DFT results

Q: What does HSE06 give for Ba2AlPuS5 (Cmc21)?
A: The calculated E<sub>g</sub> is 1.91 eV.

Q: What does HSE06 give for Na<sub>2</sub>BiIO<sub>6</sub> (P2<sub>1</sub>/c, #14)?
A: The calculated E<sub>g</sub> is 2.83 eV.

Task: estimate the r2SCAN result for RhPt (Pmmn, #59).
Answer: magnetization 0.093 T and degree of spin polarisation at the Fermi energy 18 %

Task: estimate the r2SCAN result for Au<sub>2</sub>ZrGa (Fm-3m, #225).
Answer: Im ε<sub>inter</sub> at ħω = 3 eV 10 and Im ε<sub>inter</sub> at ħω = 5 eV 9.7